Simulation summary

With rSCAN, we obtain for ZrSiC2 (P3m1, No. 156) (P3m1-ordered, unlike-pair fraction 12%) (remark: doubtful: it includes the strain energy of another functional's geometry) a relative energy vs. P63mc ordering of -64.52 meV per atom.
With RPBE, we obtain for TaSSe (P-3m1) (P-3m1 order with 10% unlike pairs) (remark: doubtful: it includes the strain energy of another functional's geometry) a relative energy vs. P63mc ordering of -1.944 meV per atom.
Calculations on WSiC2 (P3m1, No. 156) (P3m1-ordered, unlike-pair fraction 38%) with TPSS (remark: doubtful: it includes the strain energy of another functional's geometry) yield a relative energy vs. P63mc ordering of -68.32 meV per atom.
With PBE+D3(BJ), we obtain for WSSe (P-6m2) (P-6m2 order with 35% unlike pairs) a relative energy vs. P63mc ordering of 5.097 meV per atom.
Calculations on MgZn2O3 (P3m1, No. 156) (P3m1-ordered, unlike-pair fraction 33%) with rigid-ion Morse (force field) yield a relative energy vs. P63mc ordering of 0.005 meV per atom.
Calculations on WSeTe (P-3m1, No. 164) (P-3m1-ordered, unlike-pair fraction 25%) with revTPSS (remark: doubtful: it includes the strain energy of another functional's geometry) yield a relative energy vs. P63mc ordering of 4.218 meV per atom.
Calculations on NbSiC2 (P3m1, No. 156) (P3m1-ordered, unlike-pair fraction 25%) with optB88-vdW (remark: doubtful: it includes the strain energy of another functional's geometry) yield a relative energy vs. P63mc ordering of -87.61 meV per atom.
Calculations on Ga3PAs2 (P3m1, No. 156) (P3m1-ordered, unlike-pair fraction 17%) with GFN1-xTB (tight binding) yield a relative energy vs. P63mc ordering of 2.546 meV per atom.
Calculations on TaSiC2 (P3m1, No. 156) (P3m1-ordered, unlike-pair fraction 25%) with RPBE (remark: doubtful: it includes the strain energy of another functional's geometry) yield a relative energy vs. P63mc ordering of -81.86 meV per atom.
With PET-OMat-S (machine-learned potential), we obtain for In3PAs2 (P3m1) (P3m1 order with 33% unlike pairs) a relative energy vs. P63mc ordering of -0.028 meV per atom.